{"compound": "BaAl2Ti2O8", "space_group": "P-3", "system": "Zn substituting for Al, 1 in 4", "method": "HSE06", "remark": "doubtful: the k-mesh, or the interpolation on it, may be too coarse", "calculated energy separation between the highest filled and lowest empty states [eV]": 0.133}
{"compound": "In₆GaAs₂Sb₅", "space_group": "Cm, no. 8", "system": "point defect Sb_As[0] (next to 1 Ga and 3 In), 42 atoms per supercell", "method": "LDA", "calculated energy separation between the highest filled and lowest empty states [eV]": 0.000}
{"compound": "In₂Al₃As₃Sb₂", "space_group": "Imm2, no. 44", "system": "point defect Vac_As[0] (site 1 of 3), 50 atoms per supercell", "method": "rev-vdW-DF2", "calculated energy separation between the highest filled and lowest empty states [eV]": 0.000}
{"compound": "Y₂Sc₃In₂N₇", "space_group": "I4mm, no. 107", "system": "point defect O_N (next to 5 Sc and 1 Y), dopant: O, 14.3%", "method": "MS2", "calculated energy separation between the highest filled and lowest empty states [eV]": 0.000}
{"compound": "Sr2CoTaO6", "space_group": "Fm-3m", "system": "Ir substituting for Co, 1 in 4", "method": "r²SCAN", "remark": "doubtful: the cells may be in different spin or electronic states, so their differences needn't come from the stated change", "calculated energy separation between the highest filled and lowest empty states [eV]": 0.000}
{"compound": "Zn₄S₃Se", "space_group": "Cm, no. 8", "system": "point defect I_S (site 1 of 6), site fraction 1/12", "method": "HSE06", "calculated energy separation between the highest filled and lowest empty states [eV]": 0.000}
{"compound": "KInS", "space_group": "Cmcm, no. 63", "system": "point defect Se_S, site fraction 1/12", "method": "r²SCAN", "calculated energy separation between the highest filled and lowest empty states [eV]": 0.000}
{"compound": "Ag3In2GaSe6", "space_group": "C2", "system": "Pb substituting for In (site 1 of 3), 1 in 4", "method": "r²SCAN", "calculated energy separation between the highest filled and lowest empty states [eV]": 0.000}
{"compound": "zinc-blende BP", "system": "point defect Pt_B, site fraction 1/27", "method": "r²SCAN", "calculated energy separation between the highest filled and lowest empty states [eV]": 0.000}
{"compound": "In4GaP2As3", "space_group": "P1", "system": "neutral As vacancy (site 3 of 3), 30-atom cell", "method": "LDA", "calculated energy separation between the highest filled and lowest empty states [eV]": 0.000}
{"compound": "CaV₂O₆", "space_group": "C2/m, no. 12", "system": "point defect Cr_V, dopant: Cr, 8.33%", "method": "HSE06", "calculated energy separation between the highest filled and lowest empty states [eV]": 3.308, "total spin moment per cell [Bohr magnetons]": 1, "maximum local spin moment [Bohr magnetons]": 0.854}
{"compound": "K₃H₂GeNO₃", "space_group": "P1̄, no. 2", "system": "point defect Vac_H[0] (site 2 of 2), 40 atoms per supercell", "method": "PBEsol", "calculated energy separation between the highest filled and lowest empty states [eV]": 0.755}